Calculated properties

We ran DFT-r2SCAN on ZnScAlS4 (space group #74) and found that its average Bader volume of Zn is 13.6 Å^3, its average Bader volume of Sc is 9.7 Å^3, its average Bader volume of Al is 4.8 Å^3 and its average Bader volume of S is 26.8 Å^3.
We ran DFT-r2SCAN on TiNb6Mo (space group #65) and found that its average Bader volume of Ti is 11.8 Å^3, its average Bader volume of Nb is 18.1 Å^3 and its average Bader volume of Mo is 20.3 Å^3.
When CeRh3B2 (space group #191) is calculated with DFT-r2SCAN, the average Bader volume of Ce is 17.9 Å^3, the average Bader volume of Rh is 15.5 Å^3 and the average Bader volume of B is 7.8 Å^3.
We ran DFT-r2SCAN on Cu2Al3 (space group #164) and found that its average Bader volume of Cu is 22.6 Å^3 and its average Bader volume of Al is 9.2 Å^3.